At the PBE+U level, Ag₂GeMnO₄ (No. 7) shows a ΔHf of -1.4 eV/atom. According to PBE, As₃Ga₇InP₅ (No. 8) has a ΔHf of -0.4 eV/atom. At the rSCAN level, Ge₄ScV (No. 22) (remark: doubtful: it includes the strain energy of another functional's geometry) shows a ΔHf of -0.3 eV/atom. According to PBEsol, IrSi₄Ti (No. 166) has a ΔHf of -0.4 eV/atom. At the r²SCAN+D4 level, C₂La₄N₅ (No. 12) (remark: doubtful: it includes the strain energy of another functional's geometry) shows a ΔHf of -1.3 eV/atom. At the MACE-MPA-0 (machine-learned potential) level, Ba₂LaO₆Ta (No. 25) shows a ΔHf of -3.2 eV/atom. At the PBEsol level, Cu₃PdV₃Zn (No. 99) shows a ΔHf of 0.0 eV/atom. Experiment gives Al2Cu (θ, I4/mcm) a formation enthalpy of -40.2 kJ/mol. At the PBE level, Al₂Cu (No. 123) (remark: doubtful: it includes the strain energy of another functional's geometry) shows a ΔHf of 0.0 eV/atom. According to PET-OMat-S (machine-learned potential), Al₄IrPt₃ (No. 146) has a ΔHf of -1.0 eV/atom. At the PET-MAD-S 1.6 (machine-learned potential) level, S₄SeZn₅ (No. 119) shows a ΔHf of -1.0 eV/atom. According to r2SCAN, a sheet of NbWReS6 (remark: doubtful: it includes the strain energy of another functional's geometry) has a ΔHf of -1.0 eV/atom. At the BLYP level, CrHg₆ (No. 225) (remark: doubtful: it includes the strain energy of another functional's geometry) shows a ΔHf of 0.3 eV/atom. At the LDA level, KNbO₈Rb₂ (No. 121) (remark: doubtful: it includes the strain energy of another functional's geometry) shows a ΔHf of -1.7 eV/atom. According to LDA, Pb2Si3C3Sn2 (R3m) has a ΔHf of 0.3 eV/atom. According to PBE+U, Ba₃CrHgO₆ (No. 15) has a ΔHf of -2.4 eV/atom. According to LDA, AlPSb₂Te₅ (No. 164) (P-3m1 order with 33% unlike pairs) (remark: doubtful: it includes the strain energy of another functional's geometry) has a ΔHf of 0.0 eV/atom.